DFT results

1. α-cristobalite SiO2(101) with 4.9 single silanols per nm², loss peak (mostly the antisymmetric Si-O stretch of O bonded to two Si) in the infrared difference spectrum (after less before, reacting groups only, field normal to the surface, 20 cm-1 line width) of the step Si-O-H* + HfCl4 → Si-O-HfCl3* + HCl (earlier: SiCl4 binds at O-H and loses Cl as HCl, then H2O replaces the grafted group's Cl with OH, releasing HCl (three times)), 1.6 nm² cell: r2SCAN+rVV10 (remark: such values missed their lab check in r2SCAN+rVV10; the product may have lower forms) ν̃_harm 1197 1/cm
2. monoclinic HfO2 (space group P21/c, no. 14), Lu on the Hf site neighboring S on the O site, charge +1, on the O site with 3 Hf at 2.04 to 2.14 Å, atom: O with 1 S at 1.72 Å, 2 Hf at 2.14 to 2.49 Å and 1 Lu at 2.21 Å, 1.7 Å from the defect: r²SCAN ground-state q_Bader(O) -1.19 e, Bader charge difference Δq of O (defective minus pristine crystal) 0.11 e
3. amorphous Ta2O5 with 4.7 OH per nm², reaction O-H* + O-AlMe2* → (O)2AlMe* + CH4 (later ligand exchange; following O-H* + AlMe3 → O-AlMe2* + CH4; the grafted Al is bonded to one O and one OH of the surface), 1.27 nm² cell: rev-vdW-DF2//r2SCAN+rVV10 (remark: not checked against measurements; one patch of a glass that a learned potential made) net reaction energy to the desorbed, separated products -0.13 eV, reaction energy to separated products at the most favorable site found -0.85 eV, reaction energy, final state = products on the surface before desorption -0.31 eV, energy of desorption of the gaseous product 0.18 eV
4. reaction Hf(MeCp)(NH)* + H* → Hf(NH)* + MeCpH* on Hf/N-terminated HfN(100), MeCpH: 1-methylcyclopentadiene: r2SCAN+rVV10//rev-vdW-DF2 (remark: this method puts whole depositions too far uphill) reaction energy E_rxn, non-interacting separate adsorbates 1.82 eV
5. gas-phase formation of Ir(SiCl3)(CO)3 and SiCl4 from IrCl(CO)3 and Si2Cl6 by silylation: transition-state theory with Eckart tunneling on PBE0-D3(BJ)//ωB97X-D3(BJ) (remark: not checked against measurements) log₁₀ of the rate coefficient in cm³ molecule⁻¹ s⁻¹ at 100 °C in the high-pressure limit -30.4, log₁₀ of the rate coefficient in cm³ molecule⁻¹ s⁻¹ at 200 °C in the high-pressure limit -27.3, log₁₀ of the rate coefficient in cm³ molecule⁻¹ s⁻¹ at 300 °C in the high-pressure limit -25.3, log₁₀ of the rate coefficient in cm³ molecule⁻¹ s⁻¹ at 400 °C in the high-pressure limit -23.8
6. diamond-cubic Ge, substitutional Te impurity, charge state +1, 1 unpaired electron: r²SCAN nearest-neighbor Te–Ge distance 2.72 Å, 2nd to 4th shortest Te–Ge interatomic distance 2.73 Å
7. bare (0001) face of alpha-phase Al2O3, etch step SF6(g) → 3 F (each on 1 Al) + SF3 (near the surface, with no covalent bond to it), where the SF3 is held as a cation (SF6 breaking its S-F bond), in-plane supercell area: 1.37 nm2: r2SCAN+rVV10 (remark: the saddle may be that of another motion) change in zero-point energy from the adsorbed state to the transition state -0.16 eV, zero-point contribution to the energy of the transition state above the separated reactants -0.14 eV
8. aqueous reaction H2O + H16GeSi9 (SMILES [SiH2]1[SiH]2[SiH2][SiH]3[SiH2][SiH]1[SiH2][GeH]([SiH2]2)[SiH2]3) → H18GeOSi9 (SMILES O[SiH2][SiH]1[SiH2][SiH]2[SiH2][GeH2][SiH2][SiH]([SiH2]1)[SiH2]2), un-ionized molecules at 1 M in pure water, without explicit solvation: ωB97M-V/C-PCM//B3LYP-D4 (remark: checked against only a few measurements) G(products) − G(reactants) at 25 °C -13.9 kJ mol⁻¹